Computed values

Calculations on AgCl₆K₂Pu (space group P2₁/c) with r²SCAN+U yield a site moments (Pu) of 4.71 μB.

Calculations on CuNi₄W (space group C2/m) with r2SCAN yield a site moments (W) of 0.04 μB.